First-principles data

1. rhombohedral V$_7$Rh$_6$ (R$\bar{3}$m): SevenNet-0 (machine-learned potential) C$_{44}$ 37.24 GPa, ν$_{VRH}$ 0.371, aggregate compressional wave velocity V$_P$ 6.069 km/s, aggregate shear-wave velocity V$_S$ 2.749 km/s, Debye temperature Θ$_D$ from the average sound velocity 377.8 K
2. CoZrO3 (R-3): MACE-MPA-0 (machine-learned potential) C$_{44}$ 56.58 GPa, ν$_{VRH}$ 0.337, aggregate compressional wave velocity V$_P$ 6.558 km/s, aggregate shear-wave velocity V$_S$ 3.254 km/s, Debye temperature Θ$_D$ from the average sound velocity 473.8 K
3. tetragonal AuAlSiSe$_4$ (I$\bar{4}$): SevenNet-0 (machine-learned potential) C$_{44}$ 21.89 GPa, ν$_{VRH}$ 0.302, aggregate compressional wave velocity V$_P$ 3.189 km/s, aggregate shear-wave velocity V$_S$ 1.697 km/s, Debye temperature Θ$_D$ from the average sound velocity 193.2 K
4. trigonal Ta$_3$Nb$_2$WC$_6$ (P3m1): PET-OMat-S (machine-learned potential) C$_{44}$ 211.2 GPa, ν$_{VRH}$ 0.270, aggregate compressional wave velocity V$_P$ 6.689 km/s, aggregate shear-wave velocity V$_S$ 3.752 km/s, Debye temperature Θ$_D$ from the average sound velocity 556.2 K
5. tetragonal ordered W$_{1.5}$Mo$_{1.5}$Ni (P4mm): EAM (force field) C$_{44}$ 71.91 GPa, ν$_{VRH}$ 0.364
6. MnFe4Ni15 (P4/mmm): MEAM (force field) C$_{44}$ 105.7 GPa, ν$_{VRH}$ 0.290, aggregate compressional wave velocity V$_P$ 5.943 km/s, aggregate shear-wave velocity V$_S$ 3.232 km/s, Debye temperature Θ$_D$ from the average sound velocity 479.2 K
7. hexagonal Hf$_6$RhIn$_2$ (P$\bar{6}$2m): SevenNet-0 (machine-learned potential) C$_{44}$ 25.13 GPa, ν$_{VRH}$ 0.429, aggregate compressional wave velocity V$_P$ 3.171 km/s, aggregate shear-wave velocity V$_S$ 1.118 km/s, Debye temperature Θ$_D$ from the average sound velocity 136.2 K
8. tetragonal Ta$_5$Mn$_4$Ni (P4/mmm): DFT (PBEsol) C$_{44}$ 77.08 GPa, ν$_{VRH}$ 0.343, aggregate compressional wave velocity V$_P$ 5.103 km/s, aggregate shear-wave velocity V$_S$ 2.493 km/s, Debye temperature Θ$_D$ from the average sound velocity 346.6 K
9. tetragonal Y$_5$CuIn$_4$ (P4/mmm): PET-OMat-S (machine-learned potential) C$_{44}$ 41.38 GPa, ν$_{VRH}$ 0.284, aggregate compressional wave velocity V$_P$ 3.924 km/s, aggregate shear-wave velocity V$_S$ 2.155 km/s, Debye temperature Θ$_D$ from the average sound velocity 242.9 K
10. tetragonal TiRu$_8$ (I4/mmm): PET-MAD-S 1.6 (machine-learned potential) C$_{44}$ 155.1 GPa, ν$_{VRH}$ 0.312, aggregate compressional wave velocity V$_P$ 5.791 km/s, aggregate shear-wave velocity V$_S$ 3.027 km/s, Debye temperature Θ$_D$ from the average sound velocity 420.0 K
11. LiGeBiSe3 (P3m1): MACE-MPA-0 (machine-learned potential) C$_{44}$ 10.30 GPa, ν$_{VRH}$ 0.321, aggregate compressional wave velocity V$_P$ 3.049 km/s, aggregate shear-wave velocity V$_S$ 1.566 km/s, Debye temperature Θ$_D$ from the average sound velocity 180.2 K
12. NbFe2 (Fd-3m): DFT (PBEsol) C$_{44}$ 128.3 GPa, largest on-site spin moment 0.991 Bohr magnetons, ν$_{VRH}$ 0.275, aggregate compressional wave velocity V$_P$ 6.255 km/s, aggregate shear-wave velocity V$_S$ 3.485 km/s, Debye temperature Θ$_D$ from the average sound velocity 498.6 K
13. YLuBi (P4/nmm): PET-OMAD-S (machine-learned potential) C$_{44}$ 22.94 GPa, ν$_{VRH}$ 0.303
14. tetragonal Fe$_9$Co$_2$Mn (P4/mmm): MEAM (force field) C$_{44}$ 129.1 GPa, ν$_{VRH}$ 0.313, aggregate compressional wave velocity V$_P$ 6.027 km/s, aggregate shear-wave velocity V$_S$ 3.143 km/s, Debye temperature Θ$_D$ from the average sound velocity 461.1 K
15. rhombohedral Sr$_2$AgO$_2$I (R$\bar{3}$m): SevenNet-l3i5 (machine-learned potential) C$_{44}$ 12.22 GPa, ν$_{VRH}$ 0.339, aggregate compressional wave velocity V$_P$ 3.811 km/s, aggregate shear-wave velocity V$_S$ 1.880 km/s, Debye temperature Θ$_D$ from the average sound velocity 213.7 K
16. B2 VRu (Pm-3m): rev-vdW-DF2 C$_{44}$ 102.8 GPa, ν$_{VRH}$ 0.359, aggregate compressional wave velocity V$_P$ 6.285 km/s, aggregate shear-wave velocity V$_S$ 2.945 km/s, Debye temperature Θ$_D$ from the average sound velocity 416.3 K
17. trigonal LaTiFe$_2$Ge$_2$ (P$\bar{3}$m1): SevenNet-l3i5 (machine-learned potential) C$_{44}$ 38.63 GPa, ν$_{VRH}$ 0.332, aggregate compressional wave velocity V$_P$ 4.605 km/s, aggregate shear-wave velocity V$_S$ 2.308 km/s, Debye temperature Θ$_D$ from the average sound velocity 297.6 K
18. InAl3BAs5 (R3m): DFT (PBEsol) C$_{44}$ 33.06 GPa, ν$_{VRH}$ 0.287, estimated Vickers hardness (empirical correlation) 5.475 GPa, aggregate compressional wave velocity V$_P$ 5.271 km/s, aggregate shear-wave velocity V$_S$ 2.881 km/s, Debye temperature Θ$_D$ from the average sound velocity 340.9 K
19. trigonal Sr$_2$In$_6$Sn (P$\bar{3}$m1): hybrid DFT (HSE06) C$_{44}$ 16.76 GPa, ν$_{VRH}$ 0.302, aggregate compressional wave velocity V$_P$ 3.158 km/s, aggregate shear-wave velocity V$_S$ 1.683 km/s, Debye temperature Θ$_D$ from the average sound velocity 182.3 K
20. K2I3BrF2 (I4mm): DFT (r2SCAN) C$_{44}$ -4.05 GPa
21. tetragonal zinc germanate (Zn$_2$GeO$_4$) (I$\bar{4}$2d): rigid-ion Morse (force field) C$_{44}$ 67.91 GPa, ν$_{VRH}$ 0.361, aggregate compressional wave velocity V$_P$ 5.890 km/s, aggregate shear-wave velocity V$_S$ 2.750 km/s, Debye temperature Θ$_D$ from the average sound velocity 402.2 K
22. tetragonal Mn$_2$NiSi (I4/mmm): DFT (PBEsol) C$_{44}$ 140.6 GPa, ν$_{VRH}$ 0.315, aggregate compressional wave velocity V$_P$ 6.925 km/s, aggregate shear-wave velocity V$_S$ 3.598 km/s, Debye temperature Θ$_D$ from the average sound velocity 541.1 K
23. tetragonal CsAgC$_2$ (P4$_2$/mmc): PET-OMAD-S (machine-learned potential) C$_{44}$ 1.43 GPa, ν$_{VRH}$ 0.328
24. AgAlGeS4 (I-4): PET-OMAD-S+D3(BJ) (machine-learned potential) C$_{44}$ 28.32 GPa, ν$_{VRH}$ 0.301, aggregate compressional wave velocity V$_P$ 4.327 km/s, aggregate shear-wave velocity V$_S$ 2.308 km/s, Debye temperature Θ$_D$ from the average sound velocity 279.3 K